Computed values

Crystal; Symmetry; Functional; Remark; Formation energy [eV per atom]
Re2MoS4Se2; P-6m2; LDA; doubtful: it includes the strain energy of another functional's geometry; -0.53
strontium superoxide; C2/c, no. 15; SevenNet-0 (machine-learned potential); doubtful: it relaxed to a cell whose proportions differ from the given one's by over 8%; -1.11
PdTeBr2; P21/m; r²SCAN+D3(BJ); -; -0.55
ordered Mg0.2Cd0.8Te; I-4m2, no. 119; MS2; -; -0.51